DFT results

Task: estimate the HSE06 hybrid DFT result for GeCl2 [Pnma].
Answer: calculated band gap 2.91 eV

Q: What does HSE06 hybrid DFT give for disodium ditungstate [Cmce, No. 64]?
A: The calculated band gap is 5.44 eV.

Task: estimate the r2SCAN meta-GGA result for SrRhSn2 [Cmcm].
Answer: calculated band gap 0.00 eV

Task: estimate the HSE06 hybrid DFT result for Y4O5Cl2 [R-3m].
Answer: calculated band gap 5.73 eV